DFT results

1. defect chalcopyrite manganese selenogallate: r2SCAN, with HSE06's ε∞ highest piezoelectric coupling k² for thickness-longitudinal vibration 0.1 %, piezoelectric voltage coefficient g<sub>33</sub> along the direction of its maximum 15.7 mV m/N, maximum energy harvesting figure of merit e<sub>31</sub>,f²/ε 0.1 GPa, largest squared coupling factor of the thickness-shear mode 0.2 %
2. betaI-lithium cobalt orthosilicate: r2SCAN+U, with HSE06's ε∞ highest piezoelectric coupling k² for thickness-longitudinal vibration 7.7 %, piezoelectric voltage coefficient g<sub>33</sub> along the direction of its maximum 118.0 mV m/N, maximum energy harvesting figure of merit e<sub>31</sub>,f²/ε 8.1 GPa, largest squared coupling factor of the thickness-shear mode 9.1 %
3. Cd1 Cu2 S2 Se2 Si1 in C2, #5: DFT (r2SCAN) highest piezoelectric coupling k² for thickness-longitudinal vibration 0.5 %, d<sub>33</sub>,max 3.1 pC/N, largest e<sub>33</sub> over all crystal orientations 0.25 C/m2, largest transverse piezoelectric stress coefficient e<sub>31</sub>,f of a film clamped in plane 0.27 C/m2, piezoelectric voltage coefficient g<sub>33</sub> along the direction of its maximum 33.7 mV m/N, maximum energy harvesting figure of merit e<sub>31</sub>,f²/ε 0.8 GPa
4. Fe1 Gd3 O6 in Cmc2<sub>1</sub>, #36: r2SCAN, with HSE06's ε∞ highest piezoelectric coupling k² for thickness-longitudinal vibration 0.2 %, piezoelectric voltage coefficient g<sub>33</sub> along the direction of its maximum 14.6 mV m/N, maximum energy harvesting figure of merit e<sub>31</sub>,f²/ε 0.6 GPa, largest squared coupling factor of the thickness-shear mode 0.7 %
5. Li4 Ni3 O16 Ti5 in Cm, #8: r2SCAN+U, with HSE06's ε∞ highest piezoelectric coupling k² for thickness-longitudinal vibration 6.3 %, piezoelectric voltage coefficient g<sub>33</sub> along the direction of its maximum 38.7 mV m/N, maximum energy harvesting figure of merit e<sub>31</sub>,f²/ε 4.8 GPa, largest squared coupling factor of the thickness-shear mode 6.8 %
6. Mg5 S1 Te4 in I-4m2, #119: r2SCAN+rVV10 highest piezoelectric coupling k² for thickness-longitudinal vibration 1.1 %, d<sub>33</sub>,max 5.6 pC/N, largest e<sub>33</sub> over all crystal orientations 0.22 C/m2, largest transverse piezoelectric stress coefficient e<sub>31</sub>,f of a film clamped in plane 0.22 C/m2, piezoelectric voltage coefficient g<sub>33</sub> along the direction of its maximum 85.3 mV m/N, maximum energy harvesting figure of merit e<sub>31</sub>,f²/ε 0.7 GPa
7. O5 Sc2 Ti1 in Cmc2<sub>1</sub>, #36: DFT (r2SCAN) highest piezoelectric coupling k² for thickness-longitudinal vibration 0.0 %, d<sub>33</sub>,max 0.8 pC/N, largest e<sub>33</sub> over all crystal orientations 0.13 C/m2, largest transverse piezoelectric stress coefficient e<sub>31</sub>,f of a film clamped in plane 0.22 C/m2, piezoelectric voltage coefficient g<sub>33</sub> along the direction of its maximum 5.5 mV m/N, maximum energy harvesting figure of merit e<sub>31</sub>,f²/ε 0.3 GPa
8. AgC<sub>3</sub>N<sub>4</sub>H<sub>2</sub> in Pna2<sub>1</sub>, #33: DFT (r2SCAN) highest piezoelectric coupling k² for thickness-longitudinal vibration 0.8 %, largest e<sub>33</sub> over all crystal orientations 0.10 C/m2, largest transverse piezoelectric stress coefficient e<sub>31</sub>,f of a film clamped in plane 0.13 C/m2, piezoelectric voltage coefficient g<sub>33</sub> along the direction of its maximum 180.2 mV m/N, maximum energy harvesting figure of merit e<sub>31</sub>,f²/ε 0.4 GPa, d<sub>h</sub> 9.0 pC/N
9. chalcopyrite silver aluminum ditelluride: r2SCAN+rVV10 highest piezoelectric coupling k² for thickness-longitudinal vibration 0.2 %, d<sub>33</sub>,max 2.2 pC/N, largest e<sub>33</sub> over all crystal orientations 0.10 C/m2, largest transverse piezoelectric stress coefficient e<sub>31</sub>,f of a film clamped in plane 0.13 C/m2, piezoelectric voltage coefficient g<sub>33</sub> along the direction of its maximum 26.3 mV m/N, maximum energy harvesting figure of merit e<sub>31</sub>,f²/ε 0.2 GPa
10. Cd3 S1 Se2 in Cc, #9: DFT (r2SCAN) highest piezoelectric coupling k² for thickness-longitudinal vibration 0.8 %, d<sub>33</sub>,max 5.2 pC/N, largest e<sub>33</sub> over all crystal orientations 0.24 C/m2, largest transverse piezoelectric stress coefficient e<sub>31</sub>,f of a film clamped in plane 0.23 C/m2, piezoelectric voltage coefficient g<sub>33</sub> along the direction of its maximum 58.7 mV m/N, maximum energy harvesting figure of merit e<sub>31</sub>,f²/ε 0.6 GPa
11. Mn3PaO6 in P1: r2SCAN, with HSE06's ε∞ highest piezoelectric coupling k² for thickness-longitudinal vibration 9.6 %, piezoelectric voltage coefficient g<sub>33</sub> along the direction of its maximum 91.1 mV m/N, maximum energy harvesting figure of merit e<sub>31</sub>,f²/ε 6.5 GPa, largest squared coupling factor of the thickness-shear mode 7.9 %
12. Ge1 Hg1 Li2 O4 in I-42m, #121: DFT (r2SCAN) highest piezoelectric coupling k² for thickness-longitudinal vibration 4.5 %, d<sub>33</sub>,max 8.3 pC/N, largest e<sub>33</sub> over all crystal orientations 0.89 C/m2, largest transverse piezoelectric stress coefficient e<sub>31</sub>,f of a film clamped in plane 0.88 C/m2, piezoelectric voltage coefficient g<sub>33</sub> along the direction of its maximum 74.4 mV m/N, maximum energy harvesting figure of merit e<sub>31</sub>,f²/ε 7.2 GPa
13. Fe1 Mg1 Mo3 O14 V1 in P2<sub>1</sub>, #4: r2SCAN+U, with HSE06's ε∞ highest piezoelectric coupling k² for thickness-longitudinal vibration 0.6 %, piezoelectric voltage coefficient g<sub>33</sub> along the direction of its maximum 32.2 mV m/N, maximum energy harvesting figure of merit e<sub>31</sub>,f²/ε 0.5 GPa, largest squared coupling factor of the thickness-shear mode 0.6 %
14. K2 S2 Te1 in Cmc2<sub>1</sub>, #36: r2SCAN+rVV10 highest piezoelectric coupling k² for thickness-longitudinal vibration 13.4 %, d<sub>33</sub>,max 20.1 pC/N, largest e<sub>33</sub> over all crystal orientations 0.83 C/m2, largest transverse piezoelectric stress coefficient e<sub>31</sub>,f of a film clamped in plane 0.39 C/m2, piezoelectric voltage coefficient g<sub>33</sub> along the direction of its maximum 166.8 mV m/N, maximum energy harvesting figure of merit e<sub>31</sub>,f²/ε 1.5 GPa
15. CrP2O7 in P21: r2SCAN, with HSE06's ε∞ highest piezoelectric coupling k² for thickness-longitudinal vibration 1.3 %, piezoelectric voltage coefficient g<sub>33</sub> along the direction of its maximum 49.0 mV m/N, maximum energy harvesting figure of merit e<sub>31</sub>,f²/ε 2.5 GPa, largest squared coupling factor of the thickness-shear mode 1.9 %
16. B2 Ba1 O7 Sb2 in R32, #155: DFT (r2SCAN) highest piezoelectric coupling k² for thickness-longitudinal vibration 0.0 %, d<sub>33</sub>,max 1.2 pC/N, largest e<sub>33</sub> over all crystal orientations 0.07 C/m2, largest transverse piezoelectric stress coefficient e<sub>31</sub>,f of a film clamped in plane 0.31 C/m2, piezoelectric voltage coefficient g<sub>33</sub> along the direction of its maximum 9.7 mV m/N, maximum energy harvesting figure of merit e<sub>31</sub>,f²/ε 0.8 GPa
17. distorted infinite-layer CaFeO<sub>2</sub>: r2SCAN, with HSE06's ε∞ highest piezoelectric coupling k² for thickness-longitudinal vibration 3.0 %, piezoelectric voltage coefficient g<sub>33</sub> along the direction of its maximum 95.5 mV m/N, maximum energy harvesting figure of merit e<sub>31</sub>,f²/ε 10.4 GPa, largest squared coupling factor of the thickness-shear mode 15.7 %
18. Mn1 Ni1 O7 P2 in C2, #5: r2SCAN+U, with HSE06's ε∞ highest piezoelectric coupling k² for thickness-longitudinal vibration 2.0 %, piezoelectric voltage coefficient g<sub>33</sub> along the direction of its maximum 102.6 mV m/N, maximum energy harvesting figure of merit e<sub>31</sub>,f²/ε 23.8 GPa, largest squared coupling factor of the thickness-shear mode 19.1 %
19. alpha-La(IO<sub>3</sub>)<sub>3</sub>: DFT (r2SCAN) highest piezoelectric coupling k² for thickness-longitudinal vibration 7.3 %, d<sub>33</sub>,max 13.4 pC/N, largest e<sub>33</sub> over all crystal orientations 0.75 C/m2, largest transverse piezoelectric stress coefficient e<sub>31</sub>,f of a film clamped in plane 0.39 C/m2, piezoelectric voltage coefficient g<sub>33</sub> along the direction of its maximum 119.9 mV m/N, maximum energy harvesting figure of merit e<sub>31</sub>,f²/ε 1.3 GPa
20. scandium metaphosphate (ScP<sub>3</sub>O<sub>9</sub>) in Cc, #9: DFT (r2SCAN) highest piezoelectric coupling k² for thickness-longitudinal vibration 0.1 %, d<sub>33</sub>,max 0.5 pC/N, largest e<sub>33</sub> over all crystal orientations 0.05 C/m2, largest transverse piezoelectric stress coefficient e<sub>31</sub>,f of a film clamped in plane 0.06 C/m2, piezoelectric voltage coefficient g<sub>33</sub> along the direction of its maximum 9.6 mV m/N, maximum energy harvesting figure of merit e<sub>31</sub>,f²/ε 0.1 GPa
21. Nd3AlO6 in Cmc21: DFT (r2SCAN) highest piezoelectric coupling k² for thickness-longitudinal vibration 0.1 %, d<sub>33</sub>,max 2.5 pC/N, largest e<sub>33</sub> over all crystal orientations 0.18 C/m2, largest transverse piezoelectric stress coefficient e<sub>31</sub>,f of a film clamped in plane 0.40 C/m2, piezoelectric voltage coefficient g<sub>33</sub> along the direction of its maximum 19.1 mV m/N, maximum energy harvesting figure of merit e<sub>31</sub>,f²/ε 1.2 GPa
22. Ag1 Ga1 O4 Si1 in R3c, #161: DFT (r2SCAN) highest piezoelectric coupling k² for thickness-longitudinal vibration 4.1 %, d<sub>33</sub>,max 5.9 pC/N, largest e<sub>33</sub> over all crystal orientations 0.44 C/m2, largest transverse piezoelectric stress coefficient e<sub>31</sub>,f of a film clamped in plane 0.30 C/m2, piezoelectric voltage coefficient g<sub>33</sub> along the direction of its maximum 133.7 mV m/N, maximum energy harvesting figure of merit e<sub>31</sub>,f²/ε 2.3 GPa
23. Ca2 Cu1 Fe1 O3 Se1 in P4/nmm, #129: a symmetry test for piezoelectricity highest piezoelectric coupling k² for thickness-longitudinal vibration 0.0 %, d<sub>33</sub>,max 0.0 pC/N, absolute c-axis piezoelectric strain coefficient d<sub>33</sub> 0.0 pC/N, largest e<sub>33</sub> over all crystal orientations 0.00 C/m2, largest transverse piezoelectric stress coefficient e<sub>31</sub>,f of a film clamped in plane 0.00 C/m2, piezoelectric voltage coefficient g<sub>33</sub> along the direction of its maximum 0.0 mV m/N
24. Cd4 S5 Zn1 in Cmc2<sub>1</sub>, #36: DFT (r2SCAN) highest piezoelectric coupling k² for thickness-longitudinal vibration 2.3 %, d<sub>33</sub>,max 8.1 pC/N, largest e<sub>33</sub> over all crystal orientations 0.44 C/m2, largest transverse piezoelectric stress coefficient e<sub>31</sub>,f of a film clamped in plane 0.43 C/m2, piezoelectric voltage coefficient g<sub>33</sub> along the direction of its maximum 92.6 mV m/N, maximum energy harvesting figure of merit e<sub>31</sub>,f²/ε 2.2 GPa
25. sodium ozonide (NaO<sub>3</sub>) in Imm2, #44: r2SCAN+U, with HSE06's ε∞ highest piezoelectric coupling k² for thickness-longitudinal vibration 14.9 %, piezoelectric voltage coefficient g<sub>33</sub> along the direction of its maximum 464.0 mV m/N, maximum energy harvesting figure of merit e<sub>31</sub>,f²/ε 6.6 GPa, largest squared coupling factor of the thickness-shear mode 21.0 %
26. aluminium monosulfide (AlS) in R3m, #160: DFT (r2SCAN) highest piezoelectric coupling k² for thickness-longitudinal vibration 0.1 %, d<sub>33</sub>,max 1.2 pC/N, largest e<sub>33</sub> over all crystal orientations 0.08 C/m2, largest transverse piezoelectric stress coefficient e<sub>31</sub>,f of a film clamped in plane 0.10 C/m2, piezoelectric voltage coefficient g<sub>33</sub> along the direction of its maximum 16.9 mV m/N, maximum energy harvesting figure of merit e<sub>31</sub>,f²/ε 0.1 GPa
27. Ga(IO3)3 in P63: DFT (r2SCAN) highest piezoelectric coupling k² for thickness-longitudinal vibration 40.6 %, d<sub>33</sub>,max 38.0 pC/N, largest e<sub>33</sub> over all crystal orientations 1.39 C/m2, largest transverse piezoelectric stress coefficient e<sub>31</sub>,f of a film clamped in plane 0.18 C/m2, piezoelectric voltage coefficient g<sub>33</sub> along the direction of its maximum 376.9 mV m/N, maximum energy harvesting figure of merit e<sub>31</sub>,f²/ε 0.3 GPa
28. Al2 Bi1 La1 O6 in Imm2, #44: DFT (r2SCAN) highest piezoelectric coupling k² for thickness-longitudinal vibration 10.82 %, d<sub>33</sub>,max 18.9 pC/N, largest e<sub>33</sub> over all crystal orientations 3.49 C/m2, largest transverse piezoelectric stress coefficient e<sub>31</sub>,f of a film clamped in plane 2.10 C/m2, piezoelectric voltage coefficient g<sub>33</sub> along the direction of its maximum 35.0 mV m/N, maximum energy harvesting figure of merit e<sub>31</sub>,f²/ε 7.7 GPa
29. zincblende zinc monosulfide: DFT (r2SCAN) highest piezoelectric coupling k² for thickness-longitudinal vibration 0.2 %, d<sub>33</sub>,max 1.5 pC/N, largest e<sub>33</sub> over all crystal orientations 0.15 C/m2, largest transverse piezoelectric stress coefficient e<sub>31</sub>,f of a film clamped in plane 0.13 C/m2, piezoelectric voltage coefficient g<sub>33</sub> along the direction of its maximum 19.3 mV m/N, maximum energy harvesting figure of merit e<sub>31</sub>,f²/ε 0.2 GPa
30. Al3 Cr1 O6 in R3, #146: r2SCAN, with HSE06's ε∞ highest piezoelectric coupling k² for thickness-longitudinal vibration 0.6 %, piezoelectric voltage coefficient g<sub>33</sub> along the direction of its maximum 15.8 mV m/N, maximum energy harvesting figure of merit e<sub>31</sub>,f²/ε 1.0 GPa, largest squared coupling factor of the thickness-shear mode 0.9 %
31. wurtzite magnesium telluride: r2SCAN+rVV10 highest piezoelectric coupling k² for thickness-longitudinal vibration 1.7 %, d<sub>33</sub>,max 7.4 pC/N, largest e<sub>33</sub> over all crystal orientations 0.27 C/m2, largest transverse piezoelectric stress coefficient e<sub>31</sub>,f of a film clamped in plane 0.24 C/m2, piezoelectric voltage coefficient g<sub>33</sub> along the direction of its maximum 106.3 mV m/N, maximum energy harvesting figure of merit e<sub>31</sub>,f²/ε 0.9 GPa
32. zinc-blende BeS in F-43m: DFT (r2SCAN) highest piezoelectric coupling k² for thickness-longitudinal vibration 0.6 %, d<sub>33</sub>,max 1.6 pC/N, largest e<sub>33</sub> over all crystal orientations 0.28 C/m2, largest transverse piezoelectric stress coefficient e<sub>31</sub>,f of a film clamped in plane 0.24 C/m2, piezoelectric voltage coefficient g<sub>33</sub> along the direction of its maximum 25.0 mV m/N, maximum energy harvesting figure of merit e<sub>31</sub>,f²/ε 0.9 GPa